Calculated properties

Within r2SCAN+rVV10, the reaction MoOCl4 → MoOCl2* + Cl* + Cl* (in which further bonds part too) on bare (001) face of TiSi2 in the C54 structure (Strukturbericht notation) (in-plane cell area 1.57 nm²) (remark: not checked against measurements; other bonds change too; the slab has a lower form) is found to have a reaction energy (from the separated reactants to the adsorbed products) of -6.88 eV.
the Ru(0001)/w-AlN(0001)/Ru(0001) junction in short circuit (12 cation planes thick, hcp Ru strained to fit the film, abrupt single-domain model) was studied in r2SCAN+rVV10 (remark: this method missed its lab check; sensitive to the k-mesh; includes any change in the interface's bonding), where its change in the electron barrier on polarization switching (pointing away from the electrode minus toward it) equals -0.17 eV, its change in the electron barrier on polarization switching (pointing away from the electrode minus toward it, scaled to a thick film) equals -0.17 eV and its effective screening length equals -0.005 Å.
Within HSE06 at r2SCAN's lattice, the sulfur–phosphorus complex (SO–PSi) in quartz (silica) in P3_221, #154 (charge +1, C1 symmetry, atom: the defect's P, with 3 O and 1 S as neighbours) is found to have a single-atom (Einstein) wavenumber (stiffest axis, with all other atoms held) of 763 cm-1.
Within harmonic transition-state theory on RPBE//rev-vdW-DF2, CH3CH(CH3)OH* → CH3C(CH3)OH* + H* on Co(0001) is found to have a log10 of the forward rate constant in s⁻¹ (200 °C) of -0.7, a log10 of the forward rate constant in s⁻¹ (300 °C) of 1.6, a log10 of the forward rate constant in s⁻¹ (400 °C) of 3.3, a log10 of the backward rate constant in s⁻¹ (300 °C, per site at unit coverages) of 8.0 and a log10 of the reaction probability per collision from the gas (300 °C) of -16.0.
CH2 adsorbed on hydroxylated α-Al2O3(0001), with 15.3 bridging OH per nm² (coverage 0.73 per nm², reacted: CH3 (with H from the surface, on O)) was studied in RPBE-D3//r2SCAN+rVV10 (remark: not checked against measurements; other products may be lower), where its reactive adsorption energy from the gas (negative if exothermic) equals -3.89 eV.
Within r2SCAN+rVV10, the reaction GaCl3(g) → GaCl2* + Cl* (dissociative adsorption) at two neighbouring top atoms (bare Si and bare Si) on otherwise hydrogen-covered silicon (111) surface (in-plane supercell area 1.15 nm²) (remark: this method missed its lab check on barriers; no saddle was found) is found to have an activation barrier (from the start of the path) of 0.00 eV.
The reaction HfCp2Cl2 → Hf(C5H5)2Cl* + Cl* (HfCp2Cl2 = dichlorobis(cyclopentadienyl)hafnium) at a full inhibitor layer of aniline (bound by aniline → C6H6N* + ½ H2; 5.4 per nm²), less one molecule per cell, on bare Cu(111) (1.48 nm² cell) was studied in optB88-vdW//r2SCAN+rVV10 (remark: not checked against measurements; a product has no bond to the surface, and might desorb; a surface atom is drawn up, over an unknown barrier), where its reaction energy (from the separated reactants to the adsorbed products) equals 1.38 eV.
Within HSE06 on r2SCAN geometries, an O atom (bonded to 2 In and 1 Ga at 1.89 to 2.18 Å) in amorphous 3:2:1 indium-gallium-zinc oxide (pristine structure from quench run 1) (remark: such values missed their lab check; a learned potential made the glass) is found to have a quadrupole coupling C_Q of ¹⁷O of -3.01 MHz.
Within ωB97M-V/SMD//B3LYP-D4, Ge–O bond cleavage in GeF3-OSiH3 (a cluster model of SiGe oxide) by aqueous OH⁻ (3 additional explicit H₂O, etchant at 1 mol L⁻¹, associative reaction path) (remark: this method missed its lab check; rough, as its top isn't a saddle) is found to have a gas-phase electronic part of the Gibbs energy barrier at 25 °C of -36.3 kJ/mol, a continuum solvation part of the Gibbs energy barrier at 25 °C of 13.1 kJ/mol, a zero-point part of the Gibbs energy barrier at 25 °C of 7.8 kJ/mol, a thermal enthalpy part of the Gibbs energy barrier at 25 °C of 1.6 kJ/mol and an entropic (-TΔS) part of the Gibbs energy barrier at 25 °C of 52.3 kJ/mol.
Within DD-PBE0 on HSE06 geometries, an indium vacancy defect (VIn) in cubic indium oxide (charge +1, spin 1, on the In site with 6 O at a mean 2.19 Å, about C1 symmetry, nucleus: In with 6 O at 2.11 to 2.23 Å, 2.18 Å from the atom with the most spin) (remark: a lower, rearranged state exists; the state is in doubt) is found to have a quadrupole coupling eQVzz/h of ¹¹⁵In of 169 MHz and a net spin on the atom (in its Voronoi cell) of -0.006 electrons.
P21/c HfO2 (variable-cell relaxation to zero stress) was studied in r2SCAN+rVV10, where its effective coordination number of Hf equals 6.7, its mean bond length of Hf equals 2.126 Å, its effective coordination number of O equals 3.5 and its mean bond length of O equals 2.127 Å.
Within HSE06 on r2SCAN geometries, an In atom (bonded to 5 O and 1 H; to 6 O without the defect; 1.99 Å from the defect) at an O vacancy holding one H (charge -1; as H on metal; the missing O was bonded to 3 In and 1 Ga; nearest metals Ga at 2.0 Å, In at 2.2 Å, In at 2.3 Å, In at 2.7 Å and In at 3.0 Å) in reduced-density amorphous InGaZnO4 (ρ = 5.53 g cm⁻³) (remark: such values missed their lab check, which had only other elements; a learned potential made the glass; metals trap two of the electrons, and in HSE06 such forms are almost never as stable as charge +1) is found to have a quadrupole coupling C_Q of ¹¹⁵In of 110 MHz.
the N dopant at the O site of amorphous In-Ga-O with cation ratio In:Ga = 1:2 (averaged across sites, E_F at the CBM, relative to half the N2 and half the O2 energies) was studied in DD-PBE0 (remark: a learned potential made the glass; not checked against measurements, and a related check on crystals missed; a single hole may be bound too weakly), where its formation energy (charge 0) equals 4.73 eV.
P replacing N at the coherent twin interface with (111) twin plane in boron nitride (BN) in F-43m, #216 (ortho-twin, in the 0 charge state) was studied in DFT-r2SCAN, where its distance from P to its nearest atom (on the site nearest the fault plane) equals 1.769 Å, its distance from P to its nearest atom (far from the fault) equals 1.767 Å and its relaxation volume (far from the fault) equals 10.8 Å³.
Within B2GP-PLYP-D3(BJ)//ωB97X-D3(BJ), the gas-phase dissociative electron attachment e⁻ + Ta(NtBu)F → Ta(NtBu)⁻ + F (remark: not checked against measurements; spin-contaminated) is found to have a thermochemical threshold energy at 0 K of 5.84 eV.
An In atom (bonded to 5 O and 1 H; to 6 O without the defect; 2.14 Å from the defect) at an O vacancy holding one H (charge +1; as H on metal; the missing O was bonded to 4 In; nearest metals In at 2.1 Å, In at 2.3 Å, In at 2.3 Å, In at 2.5 Å and Ga at 3.5 Å) in amorphous In-Ga-Zn oxide (In:Ga:Zn = 3:1:2) was studied in HSE06 on r2SCAN geometries (remark: such values missed their lab check, which had only other elements; a learned potential made the glass), where its quadrupole coupling C_Q of ¹¹⁵In equals -103 MHz.
Within r2SCAN+rVV10//rev-vdW-DF2, the formation of cyclo[CCHCHCHCH]* and H* from a chemisorbed Cp ligand on Ir(111) (remark: the same calculation in rev-vdW-DF2 missed its lab check) is found to have an activation barrier from the adsorbed reactant of 1.15 eV.
Within DFT-PBEsol, the antipolar Pbca phase of ZrO2 with Al substituted on 6.25% of the cation sites and 1.56% of the O sites vacant for charge compensation (polar-phase (111) in-plane lattice, ε_∥ = +2%, this phase in its lowest-energy epitaxial orientation, single quasirandom Zr30Al2O63 supercell) (remark: not checked against measurements; the polar phase is strongly distorted) is found to have an energy relative to the polar Pca21 film of 34.2 meV per formula unit.
Within harmonic transition-state theory on RPBE//rev-vdW-DF2, SiH4* → SiH3* + H* on Rh(111) precovered with 9.9 Si/nm² (slab cell with a surface area of 1.01 nm²) (remark: the reactant is unbound in this method, so this means little) is found to have a log10 of the forward rate constant in s⁻¹ (200 °C) of 8.4, a log10 of the forward rate constant in s⁻¹ (300 °C) of 8.9 and a log10 of the forward rate constant in s⁻¹ (400 °C) of 9.3.
the displacement of H2O from neutral [CeF3(H2O)3] by F⁻ in water to give the [CeF4(H2O)2]⁻ anion was studied in ωB97M-V/SMD//B3LYP-D4 with no outer waters (remark: this method missed its lab check; the method's mean absolute error on like measurements is 8.1 log units), where its log10 of the binding constant at 25 °C equals 10.9 and its standard Gibbs energy of reaction at 25 °C equals -62.2 kJ/mol.
Within ωB97M-V/SMD//B3LYP-D4 with 12 explicit outer waters, the acid dissociation [Bi(OH)2(H2O)4]⁺ ⇌ [Bi(OH)3(H2O)] + 2 H2O + H⁺ in water (remark: this method missed its lab check; the method's mean absolute error on like measurements is 1.6 log units) is found to have a pKa at 25 °C of 6.7 and a standard Gibbs energy of reaction at 25 °C of 38.2 kJ/mol.
Al2Ge2La in P-3m1, #164 (crystal structure from r2SCAN) was studied in r2SCAN + Boltzmann transport with a constant mean free path (remark: not checked against measurements), where its transverse orbital magnetoresistance Δρ/ρ (averaged over three axes, with field times mean free path at 100 T nm) equals 0.82 %, its transverse orbital magnetoresistance Δρ/ρ (averaged over three axes, with field times mean free path at 1000 T nm) equals 36 %, its longitudinal orbital magnetoresistance Δρ/ρ (averaged over three axes, with field times mean free path at 100 T nm) equals 0.58 % and its longitudinal orbital magnetoresistance Δρ/ρ (averaged over three axes, with field times mean free path at 1000 T nm) equals 28 %.
Within r2SCAN+rVV10, octafluorocyclobutane adsorbed on bare β-Ga2O3(010) (associative (non-dissociative) adsorption at 0.73 nm⁻²) (remark: the surface is metastable, as it has a lower form) is found to have a net Bader charge on the adsorbate of -0.01 e and a vacuum level shift on adsorption of -0.40 eV.
Within detailed balance with unit sticking on r2SCAN+rVV10//rev-vdW-DF2, Al(CH2CHCH2)(CH3)2* on Al/Co-terminated CoAl(110) (remark: the same calculation in rev-vdW-DF2 missed its lab check on binding energies; a bond is so stretched that an adsorbate may be little more than its pieces; some starts fell apart, so it may be short-lived; the slab's lower magnetic state isn't used) is found to have a log10 of the desorption rate constant in s⁻¹ (200 °C) of -12.7, a log10 of the desorption rate constant in s⁻¹ (300 °C) of -7.3 and a log10 of the desorption rate constant in s⁻¹ (400 °C) of -3.5.